Computed values

1. Ag3AuNi6Sn2 in #156: r2SCAN crystallographic density D_x 9.696 g/cc, average nearest-neighbor distance 2.547 Å, length of lattice vector a 4.971 Å, lattice parameter c 8.883 Å, average distance from Sn to its 9 nearest neighbors 2.739 Å